DFT results

## Ca₂Cu₂Zn (Immm, no. 71)
r²SCAN results
density of states within about 0.2 eV of the Fermi level: 0.572 states/eV per atom

## Ru₇Al₂ (P3̄m1, no. 164)
BEEF-vdW results
density of states within about 0.2 eV of the Fermi level: 0.943 states/eV per atom
spin polarisation near the Fermi level: -14.53 %
largest spin moment on one atom: 1.157 μB

## Ta₅RuGe₂ (P4̄m2, no. 115), at the lattice parameters of V₅RuGe₂
OFR2 results
density of states within about 0.2 eV of the Fermi level: 0.320 states/eV per atom

## PdIn (C2/m)
WC results
density of states within about 0.2 eV of the Fermi level: 0.370 states/eV per atom

## Sc₃Se₂S (Immm, no. 71)
optB88-vdW results
density of states within about 0.2 eV of the Fermi level: 0.536 states/eV per atom

## ErZrCo2 (P4/mmm)
PBEsol+SOC results
density of states within about 0.2 eV of the Fermi level: 2.010 states/eV per atom
largest spin moment on one atom: 2.397 μB
largest orbital moment on one atom, in size: 3.100 μB

## Ta₄AuC₂As (P6̄m2, no. 187), (0001)-plane biaxial strain: +1.6%
r²SCAN results
remark: doubtful: the average over energy may be far from the value at the Fermi level itself, and can even change the other way
density of states within about 0.2 eV of the Fermi level: 0.291 states/eV per atom

## Ba₂Au₂Sn (C2/c, no. 15)
r2SCAN+rVV10 results
density of states within about 0.2 eV of the Fermi level: 0.254 states/eV per atom

## IrTi₇ (I4/mmm, no. 139)
vdW-DF results
density of states within about 0.2 eV of the Fermi level: 1.728 states/eV per atom

## Cu₃AgIn₅ (I4̄m2, no. 119)
r²SCAN results
density of states within about 0.2 eV of the Fermi level: 0.306 states/eV per atom

## LuIBr (P2₁/m, no. 11)
TM results
density of states within about 0.2 eV of the Fermi level: 0.652 states/eV per atom

## MgSc₂N (P6₃/mmc, no. 194)
r²SCAN results
density of states within about 0.2 eV of the Fermi level: 0.953 states/eV per atom

## V₂Co₃Pd (C2, no. 5), at the lattice parameters of V₂Co₃Ni
SOGGA11 results
density of states within about 0.2 eV of the Fermi level: 1.417 states/eV per atom
spin polarisation near the Fermi level: -31.54 %
largest spin moment on one atom: 0.785 μB

## Ir5Ni3 (I-4m2), -0.8% biaxial strain in the (001) plane
r2SCAN+rVV10 results
density of states within about 0.2 eV of the Fermi level: 1.509 states/eV per atom

## Nb₂Ti₃N₅ (P6̄m2, no. 187), at the lattice parameters of Nb₂Mo₃N₅
GGA-PBEsol results
density of states within about 0.2 eV of the Fermi level: 0.625 states/eV per atom
spin polarisation near the Fermi level: -2.12 %
largest spin moment on one atom: 0.377 μB

## CrB-type molybdenum monoboride, -0.8% strain applied along the [010] axis
r²SCAN results
remark: doubtful: the k-mesh, or the interpolation on it, may be too coarse
density of states within about 0.2 eV of the Fermi level: 0.421 states/eV per atom
mean Fermi velocity: 5.998 10⁵ m/s

## AlB2-type scandium diboride
HSE results
density of states within about 0.2 eV of the Fermi level: 0.215 states/eV per atom
mean Fermi velocity: 8.013 10⁵ m/s

## tungsten digermanide (I4/mmm, no. 139), (001)-plane biaxial strain: +1.2%
LAK results
density of states within about 0.2 eV of the Fermi level: 0.143 states/eV per atom
energy relative to the unstrained cell: 5.678 meV/atom
mean in-plane stress, positive in tension: 4.831 GPa

## Rb₂Sc₂Bi₂S (I4/mmm, no. 139)
HSE results
density of states within about 0.2 eV of the Fermi level: 0.129 states/eV per atom

## Ag₂Cu₅ (I4/mmm, no. 139), initial space group I4/mmm
AM05 results
density of states within about 0.2 eV of the Fermi level: 0.296 states/eV per atom

## RhPd₃ (Pmmn, no. 59), at the lattice parameters of RhNi₃
MS-B86bl results
density of states within about 0.2 eV of the Fermi level: 1.603 states/eV per atom

## Ir3Zn4 (R-3m)
GGA-PBEsol results
density of states within about 0.2 eV of the Fermi level: 0.678 states/eV per atom
shear modulus (Hill average): 47.66 GPa
Young's modulus (Hill average): 131.6 GPa
elastic constant C11: 281.3 GPa
elastic constant C12: 163.9 GPa
elastic constant C13: 126.6 GPa

## TiWAs (P-62m)
LDA results
density of states within about 0.2 eV of the Fermi level: 0.415 states/eV per atom

## NbCu₇ (Fm3̄m, no. 225), at the lattice parameters of CrCu₇
LDA results
density of states within about 0.2 eV of the Fermi level: 0.982 states/eV per atom

## HgSnBi₂ (Fm3̄m, no. 225), under an applied pressure of 4.5 GPa
HSE results
remark: doubtful
density of states within about 0.2 eV of the Fermi level: 0.455 states/eV per atom
mean Fermi velocity: 11.91 10⁵ m/s

## Fe₃Co₂ (P3̄m1, no. 164), (0001)-plane biaxial strain: -4.5%
GGA-PBEsol results
density of states within about 0.2 eV of the Fermi level: 0.717 states/eV per atom
spin polarisation near the Fermi level: -36.15 %
largest spin moment on one atom: 2.689 μB
mean in-plane stress, positive in tension: -15.69 GPa

## MoPtGa (Cmmm, no. 65), uniaxial ε_[100] = +2%, ε⊥ = 0
HISS+SOC results
density of states within about 0.2 eV of the Fermi level: 0.416 states/eV per atom

## A15 V₃Co, (110)-plane biaxial strain: +1%
GGA-PBEsol results
density of states within about 0.2 eV of the Fermi level: 0.784 states/eV per atom
energy relative to the unstrained cell: 3.049 meV/atom
mean in-plane stress, positive in tension: 3.951 GPa

## CsCd₄Bi₃ (P4/mmm, no. 123)
r²SCAN results
density of states within about 0.2 eV of the Fermi level: 0.107 states/eV per atom

## Ir₅CuAl₄ (P4/mmm, no. 123), under biaxial strain of -1.5% in the (001) plane, other dimensions fixed
optB88-vdW results
density of states within about 0.2 eV of the Fermi level: 0.258 states/eV per atom

## Sr2IrRhZn4 (Amm2)
vdW-DF-cx results
density of states within about 0.2 eV of the Fermi level: 0.496 states/eV per atom

## Ti₄AgAl₅ (P4/mmm, no. 123)
HSEsol results
density of states within about 0.2 eV of the Fermi level: 0.409 states/eV per atom